First-principles data

Crystal  Space group  Case  Theory  Remark  Result
monoclinic TeSe3O8  Pm, monoclinic  -  r²SCAN+D3(BJ)  doubtful: the cell and its end members may not have kept one structure  mixing energy relative to SeO2 and TeO2 in the Pmc21 structure -0.028 meV/atom
MnSn2  I4/mcm  Be substituting for Sn, 1 in 16  HSE03  -  average DOS within approximately ±0.4 eV of the Fermi level 0.432 states/eV per atom; spin polarization near the Fermi level -15.95 %; total spin moment per cell 31.43 μB; maximum site-projected spin moment 4.237 μB
KIO2F2  Pca21  (100) surface, 8.3 Å film  mBEEF  -  conduction band minimum below the vacuum level 2.2 eV
Pb8Se3S3  C2/m  -  SevenNet-l3i5 (machine-learned potential)  -  formation energy from the elements -0.4 eV atom⁻¹
orthorhombic Sc5TiIn6  Immm, orthorhombic  (001) facet, 13.3 Å film  HSE06 hybrid DFT  -  average DOS within approximately ±0.2 eV of the Fermi level 0.407 states/eV per atom; spin polarization near the Fermi level 11.18 %; maximum site-projected spin moment 1.571 μB
hexagonal SrPdAs  P63/mmc, hexagonal  (11-20) facet, 6.4 Å film  HISS  -  calculated band gap Eg 0.0 eV
MgCuSnS4  Imma  Sb substituting for Mg, 1 in 4  r²SCAN+SOC  doubtful: it includes the strain energy of another functional's geometry  ΔE_sub 1.0 eV
tetragonal CaHfNi2  P4/mmm, tetragonal  -  OFR2  -  average DOS within approximately ±0.2 eV of the Fermi level 0.618 states/eV per atom; average vF 4.333 10⁵ m/s
trigonal Ga2BP3  P3m1, trigonal  V_P^× center (next to 1 B), 24-atom cell, from the pure elements  DFT (PBEsol)  -  formation enthalpy 2.7 eV
LuMoO4Cl  P-1  (010) surface, 11.9 Å film  DFT-LDA  -  ionization energy 8.2 eV
trigonal Ni2Au3CuSn6  P-31m, trigonal  (11-20) facet, 3.6 Å film  DFT (PBEsol)  -  workfunction 4.5 eV
hexagonal HfTiGe  P-62m, hexagonal  -  r²SCAN+SOC  doubtful: it includes the strain energy of another functional's geometry  formation energy from the elements -0.8 eV atom⁻¹
AgNiS2  P63/mmc  (11-20) surface, 5.0 Å film  HSE06 hybrid DFT  -  workfunction 5.3 eV
tetragonal SnGe2Si5  I-42m, tetragonal  Sb_Si center (next to 4 Si), 1 in 25  optB88-vdW  -  ΔE_sub 1.3 eV
NiVO4  C2/m  (001) surface, 6.0 Å film  r2SCAN meta-GGA  -  mean nearest-neighbour (NN) spacing 1.760 Å; slab thickness d between the centres of the outermost atoms 4.483 Å; shortest interatomic distance 1.625 Å
hexagonal Co5Al  P-62m, hexagonal  -  HSE06 hybrid DFT  -  calculated band gap Eg 0.0 eV
cubic Y2ZnIn  Fm-3m, cubic  (110) facet, 10.3 Å film  DFT-LDA  doubtful: it includes the strain energy of another functional's geometry  surface energy per unit area 1.2 J/m²
hexagonal Sc3Ru2IrAl3  P-62m, hexagonal  -  N12  doubtful: it includes the strain energy of another functional's geometry  formation energy from the elements -0.7 eV atom⁻¹
tetragonal V2NbTa2C5  I4/mmm, tetragonal  (110) facet, 8.7 Å film  r²SCAN+SOC  -  surface energy per unit area 1.4 J/m²
monoclinic Sn2ZrF8  C2/m, monoclinic  -  rVV10  -  lattice parameter a 10.38 Å; lattice parameter b 7.701 Å; lattice parameter c 4.976 Å
hexagonal Cd2ZnS3  P63mc, hexagonal  (10-10) facet, 10.4 Å film  DFT-LDA  -  ionization energy 6.1 eV
Fe6SiGe2  P-62m  (10-10) surface, 22.3 Å film  HSE06 hybrid DFT  -  calculated band gap Eg 0.0 eV
orthorhombic TaNbAs2  Imm2, orthorhombic  Ta_Nb^× center, under -2.4% of biaxial strain in the (001) plane ({001} on the underlying tetragonal axes), 36-atom cell, from the pure elements  DFT (PBEsol)  -  formation enthalpy 0.3 eV
monoclinic OsHCl6  C2/m, monoclinic  Mn_Os center, 1 in 4  r²SCAN+rVV10  -  lattice parameter a 6.162 Å; lattice parameter b 10.42 Å; lattice parameter c 6.043 Å; mean dopant–neighbour distance over the 6 closest atoms 2.262 Å; relative change in volume per atom -0.692 %